Calculated properties

4H-silicon carbide, Be substituting for Si neighboring Ti substituting for Si (Be$_{\mathrm{Si}}$–Ti$_{\mathrm{Si}}$), 4H polytype, charge 0, spin 1, on the hexagonal site of Si and the quasi-cubic site of Si, about Cs symmetry; r2SCAN on HSE06 geometries; summed spin population Σρ(Be) 0.10 electrons; summed spin population Σρ(C) 1.75 electrons; summed spin population Σρ(Si) 0.06 electrons; summed spin population Σρ(Ti) 0.10 electrons
C (Fd-3m), Be on C's site, charge -1, spin 1/2, about C3v symmetry; r2SCAN on HSE06 geometries; summed spin population Σρ(Be) 0.10 electrons; summed spin population Σρ(C) 0.90 electrons